Computed values

CdI2-type HfS2
functional: rVV10
remark: doubtful
κL along the c axis at 300 K: 3.060 W/(m·K)

InGa4P4Sb (R3m)
functional: PBEsol
remark: doubtful
κL along the c axis at 300 K: 11.02 W/(m·K)